First-principles data

Within RPBE, InMnO₃ [P6₃/mmc, hexagonal] (remark: not the ground state; doubtful: it includes the strain energy of another functional's geometry) is found to have a formation energy of -1.46 eV per atom.
NbTiN₂ [P3̄m1, trigonal] was studied in GGA-PBEsol, where its formation energy equals -1.63 eV per atom.